| formula | space group | system | functional | remark | result |
|---|---|---|---|---|---|
| CsSnFBr₂ | P2₁/m, No. 11 | (010) face, 6.6 Å thick film | vdW-DF3-opt1 | doubtful: the cells may differ in a second way, such as a distortion that only some of them made, so their differences needn't come from the stated change | conduction band minimum below the vacuum level 2.68 eV |
| TiGeTe₄ | Cmc2₁, No. 36 | sheet, 2 layers thick | r2SCAN+D3(BJ) | - | conduction band minimum below the vacuum level 4.17 eV |
| Ti₂ZnN MAX phase | - | - | LDA | - | electronic DOS in a window of about ±0.4 eV centered on the Fermi energy 0.559 states/eV per atom |
| Cu12InGaSn2 | P-6m2 | - | PBEsol | - | formation enthalpy -0.04 eV per atom |
| zincblende MgTe | - | P-for-Mg substitution, sublattice concentration 1/16 | HSE06 | - | a 6.468 Å; mean distance between the dopant and its 4 nearest neighbours 2.857 Å; volume change per atom 0.202 % |
| Fe2TiO5 | C2/c | Co substituting for Fe, 1 in 8 | r2SCAN+rVV10 | - | net spin magnetization integrated over the cell 1 μB; max. atomic spin moment ms 3.852 μB |
| GeTe | - | sheet | HSE06 | - | calculated widest gap in the density of states around EF 1.794 eV; calculated gap between the highest occupied and lowest unoccupied levels 1.794 eV |
| Al₂V₂O₇ (aluminum vanadium oxide) | C2/c, No. 15 | (001) face, 9.7 Å thick film | PBEsol | - | max. atomic spin moment ms 0.984 μB |
| VFe2Pt3 | P4/mmm | - | PBEsol | - | c13 169.1 GPa; c33 376.8 GPa; c44 144.4 GPa; max. atomic spin moment ms 2.882 μB; Poisson's ratio from the Hill-averaged bulk and shear moduli 0.278; longitudinal wave speed cL in a polycrystal 5.163 km/s |
| Ag8Al | I4/mmm | - | optB88-vdW | - | electronic DOS in a window of about ±0.2 eV centered on the Fermi energy 0.270 states/eV per atom |
| ZrAuCu intermetallic | I4mm, No. 107 | (100) face, 8.5 Å thick film | r2SCAN+SOC | doubtful: it includes the strain energy of another functional's geometry | surface energy 1.94 J/m2 |
| ScBi₂S₄Br | C2/m, No. 12 | - | HSE06 | - | calculated widest gap in the density of states around EF 2.586 eV; calculated gap between the highest occupied and lowest unoccupied levels 2.586 eV |
| HfTiNi₂Si₂ (hafnium titanium nickel silicide) | Pmn2₁, No. 31 | - | r²SCAN | - | electronic DOS in a window of about ±0.4 eV centered on the Fermi energy 0.426 states/eV per atom |
| Fe₃PtNi₂ intermetallic | P4/mmm, No. 123 | (110) face, 3.6 Å thick film | HSEsol | - | calculated band gap 0.00 eV |
| Li₂Y₂I₅Br₃ | Cm, No. 8 | - | r2SCAN+D3(BJ) | - | atomic volume 34.3 Å³/atom |
| Mg2TaN3 | Cmc21 | (100) surface, 15.2 Å film | r²SCAN | - | E_vac − E_VBM 4.90 eV |